TiTaW2Co12 (Amm2) / DFT (PBE) (remark: doubtful: it includes the strain energy of another functional's geometry) / formation energy from the elements -0.15 eV/atom
ZrTi3Si3Ge (Pm) / DFT (PBE) / formation energy from the elements -0.75 eV/atom
ordered In0.6Al0.4As0.2Sb0.8 (R3m) / DFT (PBE) / formation energy from the elements -0.15 eV/atom
molybdenum mononitride (I4/mmm) / PET-OMAD-S (machine-learned potential) (remark: doubtful: it includes the strain energy of another functional's geometry) / formation energy from the elements -0.35 eV/atom [experimental value: MoN (phase not stated): formation enthalpy -17 kcal/mol]
ordered LiTa0.5Nb0.5O3 (C2) / SevenNet-l3i5+D3(BJ) (machine-learned potential) / formation energy from the elements -2.56 eV/atom
YTlNi2F8 (I422) / PBE+U / formation energy from the elements -2.86 eV/atom
ZnSbS (Pnma) / PET-OMat-S (machine-learned potential) / formation energy from the elements -0.27 eV/atom
ordered In0.5Ga0.5AlSe3 (Cm) / MACE-MPA-0 (machine-learned potential) / formation energy from the elements -0.66 eV/atom